{"formula": "mercury cadmium zinc antimonide HgCd2ZnSb4", "sg": "I2_12_12_1", "xc": "strained cells' stresses (r2SCAN)", "longitudinal elastic modulus (AMSET input) [GPa]": 36}
{"formula": "zinc zirconium titanium nitride Zn4Zr3TiN8", "sg": "P3m1", "xc": "PBEsol", "formation enthalpy [eV per atom]": -0.99}
{"formula": "lithium magnesium telluride Li7MgTe2", "sg": "R3m", "xc": "r2SCAN+rVV10", "volume [Å^3/atom]": 20.7}
{"formula": "copper gold tantalum selenide Cu3Au3Ta2Se8", "sg": "R3m", "xc": "r2SCAN's bands fitted to HSE06's (with spin-orbit coupling)", "electronic band gap used (HSE06 hybrid functional, spin-orbit effects included) [eV]": 2.41}
{"formula": "HgS (mercuric sulfide)", "sg": "C2/c", "case": "(110) facet", "xc": "r2SCAN", "ionisation energy [eV]": 6.02, "experiment": "HgS (phase not stated): ionisation energy = 5.9 eV (photoelectric threshold)"}
{"formula": "Al2SnO5", "sg": "C2/c", "xc": "r2SCAN", "volume [Å^3/atom]": 10.0}
{"formula": "Al4Sb3As", "sg": "P-43m", "xc": "r2SCAN+rVV10", "bulk modulus B0 [GPa]": 61}
{"formula": "Al2SbAs", "sg": "I-42d", "case": "(211) facet", "xc": "r2SCAN+rVV10", "γ_surf [J/m^2]": 0.94}
{"formula": "RbLi6SbO6", "sg": "R-3m", "xc": "HSE06", "calculated bandgap energy [eV]": 5.21}
{"formula": "NaGeTaO5", "sg": "C2/c", "xc": "HSE06", "calculated bandgap energy [eV]": 5.16}
{"formula": "scandium zirconium nitride ScZrN2", "sg": "P6_3/mmc", "xc": "r2SCAN+rVV10", "reflectance contrast between polarisations at 633 nm [points]": 7}
{"formula": "mercury cadmium telluride HgCdTe2", "sg": "P3m1", "xc": "r2SCAN", "bulk modulus B0 [GPa]": 40}